First-principles data

crystal & space group & theory & result \\
\hline
Pt3InAs5 & P21/c & r2SCAN+rVV10 & ΔEf -0.50 eV atom⁻¹ \\
SrCaLu2O5 & Cmc21 & DFT (r2SCAN) & total magnetic moment per atom 0.00 μB/atom \\